Calculated properties

HSE06 ΔSCF on r2SCAN+rVV10 geometries gives a C atom (in C5H5Mg; bonded to H, 2 C and Mg; one of 5 alike) of the adsorbed product of the step O-H* + MgCp2 → O-Mg(C5H5)* + CpH on hydroxylated monoclinic HfO2(001) surface (7.6 bridging OH/nm²) (surface concentration Γ = 0.95 nm⁻²) (remark: not checked against measurements; the product may have lower forms) a carbon 1s core-electron binding energy shift (ΔCEBE) relative to the C site bonded to H, 2 C and Mg in a free magnesocene molecule of -1.12 eV. PBEsol ΔSCF on r2SCAN+rVV10 geometries gives a C atom (in C2H8N, which has no bond to the surface; bonded to 3 H and N; one of 2 alike) of reacted HNMe2 (turned into C2H8N (with H from the slab, with no bond to the surface)) on hydroxylated anatase TiO2(001) surface (4.7 terminal OH/nm²) (surface concentration Γ = 0.78 nm⁻²) (remark: not checked against measurements; the real surface's full reconstruction is left out; other products may be lower) a core-level C 1s binding-energy shift relative to C bonded to 3 H and N in gaseous HNMe2 of 0.97 eV.